| compound | system | functional | remark | log10 of the uptake rate on W(110) over that on Si3N4 (150 °C) | log10 of the uptake rate on W(110) over that on Si3N4 (250 °C) | log10 of the uptake rate on W(110) over that on Si3N4 (350 °C) |
|---|---|---|---|---|---|---|
| bare W(110) versus amorphous Si3N4 with 4.3 NH2 and 4.3 NH per nm² | initial uptake of bis(ethylbenzene)molybdenum after the inhibitor aniline (100 Pa; a full layer wherever it stays), precursor at 10 Pa | transition-state theory on r²SCAN+rVV10 (no better than guessing on published processes) | this method missed its lab check on sticking probabilities; first steps on ideal surfaces, not a film's selectivity; one patch of a glass that a learned potential made; the slab has a lower form; this approach missed its lab check on selectivity; uptake on Si3N4 is rough; uptake on W(110) may be too high | 18.2 | 16.1 | 14.6 |